Computed values

Compound; Case; Functional; Remark; Result
alpha-quartz O2Si; silicon-site bismuth (Bi_Si), charge 0, spin 1/2, about C1 symmetry, nucleus: O with 1 Si at 1.62 Å and 1 Bi at 2.11 Å, with the most spin; PBEsol on HSE06 geometries; -; "isotropic ¹⁷O hyperfine coupling a -59.2 MHz; axial ¹⁷O hyperfine coupling b (A∥ = a + 2b) -45.4 MHz; net spin on the atom (in its Voronoi cell) 0.274 electrons"
MgF2(110); reaction Mg(CF3COO)* + F* + CF3COOH(g) → Mg(CF3COO)2* + HF(g) at a top Mg atom (originally bonded to 5 F), A = 1.58 nm² per surface cell; HSE06-D3(BJ)//r2SCAN+rVV10; "not checked against measurements; a state may be metastable"; reaction energy of the ligand's uptake 0.20 eV
H2O2 on 1 ML H-capped Si(110) (one H atop each top Si); coverage 0.80 per nm², reacted: split into 2 × OH (on Si), 1 O-O bond opened; ωB97M-V//r2SCAN+rVV10; "not checked against measurements; other products may be lower"; reactive adsorption energy from the gas (negative if exothermic) -4.54 eV
gaseous Co(NH2)(cod); name: amido(1,5-cyclooctadiene)cobalt; binary-encounter-Bethe (BEB) theory on Hartree-Fock orbitals with an ωB97M-V threshold; not checked against measurements; "peak total electron-impact ionization cross section 24.1 Å²; electron energy at the peak of the ionization cross section 80 eV"
cubic In2O3; vacancy-nitrogen pair (V_O–N_O), N↑ − N↓ equivalent to 1 μB at q = +2 and 0 μB at q = +1, higher-lying local minimum at q = +2; HISS; "one charge is never the lowest (negative U); the host also self-traps holes; such values missed their lab check"; "vertical emission energy if radiative (hole capture at charge +1) 0.38 eV; vertical photoionization energy (hole release from charge +2) 2.83 eV"
adsorbate-free (100) surface of Si0.5Ge0.5 with p(2×2)-ordered tilted dimers; "Si atom (in F3Si; bonded to 3 F, and to Ge of the surface) of reacted SiF4 (split into F3Si (on Ge) and F (on Si)), coverage 0.82 × 10¹⁴ cm⁻²"; PBEsol ΔSCF on r2SCAN+rVV10 geometries; "not checked against measurements; one random arrangement of the alloy; other products may be lower"; core-level Si 2p3/2 binding-energy shift (relative to Si bonded to 4 F in gaseous SiF4) -4.02 eV
adsorbate-free Rh(111); "C atom (in C5H7O2; bonded to H and 2 C, and to Rh of the surface) of the adsorbed product of the step Cu(acac)2 → Cu(acac)* + acac*, coverage 1.01 × 10¹⁴ cm⁻²"; PBEsol ΔSCF on r2SCAN+rVV10 geometries; "not checked against measurements; the product may have lower forms"; core-level C 1s binding-energy shift (relative to C bonded to 4 H in gaseous CH4, after adding the adsorbate-free surface's work function) -1.58 eV
amorphous In-Ga-Zn oxide (In:Ga:Zn = 1:1:2); "O atom (bonded to 2 Ga and 1 Zn; 3.77 Å from the defect) at interstitial H (charge -1; as a hydroxyl; nearest metals Zn at 2.5 Å, Zn at 2.6 Å, Ga at 2.7 Å, In at 2.9 Å and Zn at 3.0 Å)"; HSE06 on r2SCAN geometries; "such values missed their lab check; a learned potential made the glass; metals trap two of the electrons, and in HSE06 such forms are almost never as stable as charge +1; includes a lasting rearrangement of the glass"; quadrupole coupling C_Q of ¹⁷O 4.76 MHz
cleavage of the Ga–O bond by H2SO4 in water for the Ga(OH)2(H2O)-OGa(OH)2(H2O) cluster model of Ga2O3; 3 additional explicit water molecules, 1 M pre-associated etchant, alternative to the lowest pathway found, incoming group binds to the metal first; r2SCAN-D4/SMD//B3LYP-D4; "this method missed its lab check; the metal has fewer neighbors than in many solids, so may react far more easily than its film; the metal may hold too few waters; ωB97M-V's barriers on metals are below measured ones; forms with a further bridge, which can be much lower, were left out"; Gibbs energy barrier at 25 °C (largest rise from the reactants or any minimum reached first) 55.3 kJ/mol
bare α-Al2O3(0001); Si atom (bonded to 2 H, and to O and Al of the surface) of intact adsorbed SiH2, coverage 0.73 per nm²; HSE06 ΔSCF on r2SCAN+rVV10 geometries; "its lab check passed, but had no case like this; at best metastable, as a reacted form is lower"; core-level Si 2p3/2 binding energy (from the vacuum level of the adsorbate-free surface, calibrated to one measured line) 105.41 eV
AsGa; gallium-site calcium (Ca_Ga), ground-state configuration in each charge state; r2SCAN; -; "relaxation volume (charge -1, Fermi level at the valence band top) 21.3 Å³; relaxation volume (charge -1, Fermi level at the conduction band bottom) 3.6 Å³; slope of the formation energy with tensile biaxial strain in the (001) plane (charge -1, Fermi level at the valence band top) -110 meV/%; slope of the formation energy with tensile strain under uniaxial stress along [110] (charge -1, Fermi level at the valence band top) -54 meV/%"
Cd-doped rock-salt MgO (2 Cd replacing Mg in 16 formula units); one quasi-random cell, stress-free, space group Fmmm, pseudocubic axes a ≤ b ≤ c; PBEsol on r2SCAN+rVV10 geometries; not checked against measurements; "mean Born effective charge of O along a -2.03 e; mean Born effective charge of O along b -2.03 e; mean Born effective charge of O along c -2.03 e"